Calculated properties

| compound | system | theory | remark | result |
|---|---|---|---|---|
| α-cristobalite SiO2(101) surface with 4.9 single silanol groups per nm² | band of the O-H stretch of weakly hydrogen-bonded OH bonded to Si (the lower in wavenumber of 2 such; 4 modes per cell) at the reacting site after the step O-SiMe3* + BCl3 → O-BCl2* + SiMe3Cl (earlier: SiMe3(NMe2) binds at O-H and loses NMe2 as HNMe2), 1.6 nm² surface cell | DFT (PBEsol) | not checked against measurements; the product may have lower forms | IR intensity per cell with the field normal to the surface 130 km/mol |
| otherwise uncovered (001) face of silicon in its 2×1 reconstruction | band of the wag of SiH2 bonded to Ge and Si (one mode per cell) at the reacting site before the step SiH2* → SiH* + H* (bridging neighbouring atoms of two dimers in one row (Si and Ge)), 2.4 nm² surface cell | rev-vdW-DF2 | not checked against measurements | IR intensity per cell with the field normal to the surface 0.3 km/mol |
| InGaZnO4 (amorphous, surface OH: 6.9 nm⁻²) | band of the antisymmetric deformation of SiH3 bonded to O (the lower in wavenumber of 2 such; one mode per cell) at the reacting site before the step O-SiH3* + H2O → O-SiH2(OH)* + H2 (earlier: SiH3(NiPr2) binds at O-H and loses NiPr2 as HNiPr2), 1.2 nm² surface cell | DFT (PBEsol) | not checked against measurements; one small patch, and a learned potential made the glass; rough, from few k-points | in-plane IR intensity per cell (x + y) 130 km/mol |
| β-Si3N4(0001) with 6.0 NH2/nm² and 6.0 NH/nm² | band of the rock of NH2 bonded to Si (the 2nd highest in wavenumber of 3 such; one mode per cell) at the reacting site after the step N-HfCl(NH2)2* + NH3 → N-Hf(NH2)3* + HCl (earlier: HfCl4 binds at N-H and loses Cl as HCl, then NH3 replaces the grafted group's Cl with NH2, releasing HCl (twice)), 1.5 nm² surface cell | rev-vdW-DF2 | not checked against measurements; the product may have lower forms | IR intensity per cell with the field normal to the surface 2.1 km/mol |